Within r2SCAN + T-matrix and Boltzmann transport, a germanium substitutional on carbon (Ge_C) in 4H-silicon carbide (space group #186) (4H, hexagonal C site, charge state +1, 1 unpaired electron, defect concentration 1×10²⁰ cm⁻³, free-carrier scattering neglected) (remark: this method missed its lab check on dopants that give free carriers; the defect's scattering is probably a little low; leaves out scattering by the defect's spin or reorientation; rough, as its electronic state depends on the k-points) is found to have a mean phonon-defect scattering rate (2 THz) of 1.2 ns⁻¹, a mean phonon-defect scattering rate (3 THz) of 9.1 ns⁻¹, a mean phonon-defect scattering rate (4 THz) of 77 ns⁻¹, a mean phonon-defect scattering rate (6 THz) of 230 ns⁻¹, a mean phonon-defect scattering rate (8 THz) of 170 ns⁻¹ and a mean phonon-defect scattering rate (12 THz) of 120 ns⁻¹.